Calculated properties

surface reaction Ru(CO)₄_ads → Ru(CO)₃_ads + CO_ads on Ru(0001) with a H precoverage of 3.9 × 10¹⁴ atoms/cm², supercell area of 1.02 nm² / harmonic transition-state theory on rev-vdW-DF2 (remark: this method missed its lab check on clean surfaces' barriers; the search may have missed a lower arrangement of the layer; an earlier saddle may be higher; may be too fast, as any rise to the separated fragments isn't counted) / log10 of the reaction probability per collision from the gas (300 °C, if the layer doesn't block it): 0.0
cleavage of adsorbed HI into coadsorbed H and I on an Mo(110) surface with a preexisting I coverage of 6.2 nm⁻², supercell area of 1.12 nm² / harmonic transition-state theory on rev-vdW-DF2 (remark: this method missed its lab check on clean surfaces' barriers; any barrier to entering the layer is left out) / log10 of the reaction probability per collision from the gas (300 °C, if the layer doesn't block it): -0.4